DFT results

optB86b-vdW run on bilayer of MoSSe (S-Mo-Se from the bottom) in AbA BaB stacking, sites lettered from the bottom, anions in capitals (remark: not checked against measurements) finished: valence-band maximum (VBM) vs. vacuum above the slab = -4.693 eV, E_C − E_vac,top = -3.787 eV
r²SCAN+rVV10 run on InCl3 adsorbed on the clean Si-Co-Si-terminated CoSi2(111) surface, coverage 0.91 per nm², intact (remark: at best metastable, as a reacted form is lower in r2SCAN+rVV10) finished: Q_Bader(adsorbate), net = -0.82 e, change in work function on adsorption (ΔΦ) = 0.26 eV
a collision-limit estimate on ωB97M-V//PBE0-D3(BJ) run on gas-phase reaction WEtCl5 → WCl5 + Et (remark: not checked against measurements; spin-orbit coupling is treated only roughly) finished: log10(k∞,max/s⁻¹) at 200 °C = 11.0, log10(k∞,max/s⁻¹) at 300 °C = 12.4
rev-vdW-DF2//r²SCAN+rVV10 run on bare wz-ZnO(10-10), reaction Zn(CF3COO)* + CF3COOH(g) → Zn(CF3COO)2* + H* (on O) at a top Zn atom (originally bonded to 3 O), 1.34 nm² cell (remark: not checked against measurements; a state may be metastable) finished: reaction energy for uptake of the ligand = -1.70 eV